{"compound": "a-InGaZnO (In:Ga:Zn = 3:2:1)", "system": "Ga atom (neighbours O at 1.84, 1.85, 1.89 and 1.97 Å; nearest metal In at 3.15 Å; 7.52 Å from the defect) at an O vacancy (charge +1; the missing O was bonded to 1 In, 1 Ga and 1 Zn; nearest metals Zn at 2.1 Å, In at 2.4 Å, Ga at 2.4 Å, Ga at 2.6 Å and Zn at 3.2 Å)", "method": "r²SCAN", "remark": "a learned potential made the glass; this form is never the stable one in HSE06", "integrated s spin density within the atom's PAW sphere [electrons]": 0.004, "atomic p spin population (PAW sphere) [electrons]": 0.005, "d-projected spin population within the atomic PAW sphere [electrons]": 0.001}
{"compound": "NaCl-type Al0.67Sc0.33N with calcium substituting for 6.25% of the cations and charge-balancing vacancies at 2.08% of the nitrogen positions", "system": "relaxed lattice parameters and positions (zero stress), one Al29Sc16Ca3N47 SQS, no configurational averaging", "method": "r2SCAN+rVV10", "Bader charge of Al (average) [e]": 2.51, "Bader charge of Sc (average) [e]": 1.88, "Bader charge of Ca (average) [e]": 1.37, "Bader charge of N (average) [e]": -2.28}